hexagonal InGaO3 (P63/mmc) / r²SCAN / electrons per atom (filled shells, Ga 4p): 0.7 / band centre from the valence band top (filled shells, Ga 4p): -3.50 eV / electrons per atom (filled shells, O 2p): 4.9 / band centre from the valence band top (filled shells, O 2p): -2.18 eV
SrLaRh2In4 (Amm2) / r²SCAN / permittivity at 633 nm (ε1): 1.6 / permittivity at 633 nm (ε2): 16
BaTiNiP2 (I-4m2) / r²SCAN / shear modulus: 40.0 GPa / Young's modulus: 102 GPa / Poisson ratio: 0.28 / density: 5.03 g/cm³ / hydrostatic bulk modulus: 75.0 GPa / universal anisotropy index: 0.14
monoclinic MnRbSe$_{2}$Tl (C2/m) / r2SCAN+rVV10 / mean electron effective mass: 0.66 m_e
orthorhombic Ba$_{3}$Bi$_{3}$In (Pnma) / r2SCAN+rVV10 / mean Bader basin volume (Ba): 31.4 Å³ / mean Bader basin volume (In): 29.2 Å³ / mean Bader basin volume (Bi): 53.9 Å³
tetragonal Cl$_{2}$F$_{4}$MnRb$_{2}$ (I4/mmm) / r2SCAN+U / net magnetic moment: 0.00 μB/atom
antiperovskite Mn$_{3}$NZn / r²SCAN / mean Bader charge (Mn): 0.71 e / mean Bader charge (Zn): -0.46 e / mean Bader charge (N): -1.68 e
tetragonal ordered Mg$_{0.8}$Zn$_{0.2}$Pt$_{3}$ (P4/mmm) / r²SCAN / interband ε2 (3 eV): 12 / interband ε2 (5 eV): 5.2
cubic H$_{16}$Mg$_{6}$V (Fm-3m) / r²SCAN / nearest neighbours (V–H): 1.78 Å / nearest neighbours (Mg–H): 1.94 Å
trigonal PdPt$_{2}$Si$_{2}$Sr (P-3m1) / r²SCAN / field gradient Vzz (Sr): -3.22 ×10²¹ V/m² / field gradient's asymmetry (Sr): 0.00 / quadrupole coupling size (Sr): 23.8 MHz / highest NQR line (Sr): 3.96 MHz / field gradient Vzz (Pd): 2.48 ×10²¹ V/m² / field gradient's asymmetry (Pd): 0.00
orthorhombic K$_{2}$O$_{3}$Pb (Pnma) / r²SCAN / electrons per atom (filled shells, K 3p): 6.0 / band centre from the valence band top (filled shells, K 3p): -11.83 eV / electrons per atom (filled shells, Pb 6s): 1.0 / band centre from the valence band top (filled shells, Pb 6s): -6.24 eV / electrons per atom (filled shells, Pb 6p): 1.0 / band centre from the valence band top (filled shells, Pb 6p): -2.37 eV
monoclinic Au$_{3}$BaMg$_{9}$ (C2/m) / r²SCAN / states at the Fermi level per eV per atom of its element (Ba 5d): 1.50 / states at the Fermi level per eV per atom of its element (Au 5d): 0.076